According to revPBE, BaPbLaPO₆ (F-43m) (remark: doubtful: the cell and its end members may not have kept one structure) has an energy of mixing from Ba2LaPO6 and Pb2LaPO6 in the Fm-3m structure of -2.232 meV/atom.